DFT results

With r²SCAN, we obtain for an O atom (bonded to 2 Ga and 1 Zn; 2.76 Å from the defect) at an O vacancy holding one H (charge +1; as H on metal; the missing O was bonded to 2 Ga and 2 Zn; nearest metals Ga at 1.8 Å, Zn at 2.1 Å, Ga at 2.4 Å, Zn at 2.6 Å and Ga at 3.4 Å) in amorphous ternary oxide containing gallium and zinc in a mole ratio of 2 to 1 (remark: such values missed their lab check; a learned potential made the glass) a ¹⁷O C_Q of 5.40 MHz and an asymmetry parameter of the nuclear quadrupole interaction of 0.47.